DFT results

r2SCAN meta-GGA gives α-zirconium diantimonide a calculated band gap with SOC of 0.00 eV.

r2SCAN+rVV10 gives Sc2CF2 in R-3m an electron mass m* in the basal (ab) plane of 0.51 m_0 and an effective mass of electrons along the crystallographic c axis of 4.2 m_0.

r2SCAN meta-GGA predicts that HfRh2Si in Cmcm has an Im ε_inter at ħω = 0.5 eV of 26, an Im ε_inter at ħω = 0.75 eV of 25, an Im ε_inter at ħω = 1 eV of 24, an Im ε_inter at ħω = 1.25 eV of 22, an Im ε_inter at ħω = 1.5 eV of 23 and an Im ε_inter at ħω = 2 eV of 22.

r2SCAN meta-GGA predicts that Hf5Ti5Ge6 in Amm2 has a DOS at the Fermi level of 0.46 per eV per atom.

r2SCAN meta-GGA predicts that the Mössbauer hyperfine parameters of 99Ru in CoRuS4 in P21/c has a δ_IS (Ru, rel. to Ru metal) of -0.43 mm/s, a quadrupolar coupling constant at the Ru nucleus of 0.26 mm/s, a V_zz(Ru) of 3.32 ×10²¹ V/m² and a (V_xx − V_yy)/V_zz at the Ru site of 0.87.

r2SCAN meta-GGA gives Cu2Hf2Pd3 in C2/m a V_zz(Hf) of 5.80 ×10²¹ V/m², a (V_xx − V_yy)/V_zz at the Hf site of 0.68, a Hf quadrupolar coupling magnitude of 472 MHz, a highest nuclear quadrupole resonance frequency of hafnium of 96.2 MHz, a V_zz(Cu) of 1.61 ×10²¹ V/m² and a (V_xx − V_yy)/V_zz at the Cu site of 0.64.

r2SCAN meta-GGA predicts that AlMn2Mo in Fm-3m has a net spin moment of 1.3 μ_B/atom.

r2SCAN+rVV10 shifted to the HSE06 gap gives Br8KPaTl2 in P2/m a long-wavelength limit of the optical refractive index n_∞ of 1.91, an optical permittivity ε_opt of 3.66, a refractive index n (λ = 589 nm) of 2.05, a Δn(λ → ∞) of 0.090, a Δn(589 nm) of 0.123 and a threshold energy for direct absorption of 1 per micrometer of 2.35 eV.